DFT results

NaAgSnSe2 (No. 129) | HSEsol | magnetic moment: 0.0 μ_B/atom
Sr2MoO4 (No. 139) | r²SCAN+U | volume: 14 Å3/atom
DyS (Fm-3m) | DFT (r2SCAN) | density ρ: 7.75 g/cm^3 | formation energy with respect to competing phases: -46 meV atom⁻¹ | DOS at E_F: 0.42 per eV per atom
LaAuOSe (No. 67) | DFT (r2SCAN) | ΔE_f: -2.2 eV per atom
BiBO3 (No. 167) | hybrid DFT (HSE06) | calculated lowest direct bandgap: 4.44 eV
shortite Na2Ca2(CO3)3 | DFT (r2SCAN) | magnetic moment: 0.0 μ_B/atom
SrYb3F8 (No. 221) | hybrid DFT (HSE06) | calculated lowest direct bandgap: 2.06 eV | density ρ: 6.92 g/cm^3 | formation energy with respect to competing phases: 2 meV atom⁻¹
La5Si3 (No. 140) | DFT (r2SCAN) | ΔE_f: -0.7 eV per atom
TmPt2Si2 (P4/nmm) | DFT (PBE) (remark: 4f moments left out) | magnetic moment: 0.0 μ_B/atom
CaEu2H6 (No. 189) | r²SCAN+U, with Eu²⁺ and U = 5 eV | lowest-lying empty 4f level position calculated with r2SCAN + Hubbard U: 11.2 eV | highest filled 4f level in r2SCAN+U: 1.0 eV
Ti2NbCu (No. 123) | r²SCAN+rVV10 | magnetic moment: 0.0 μ_B/atom
FeVF6 (No. 148) | DFT (r2SCAN) | density ρ: 3.62 g/cm^3 | cohesive energy per atom: 4.75 eV per atom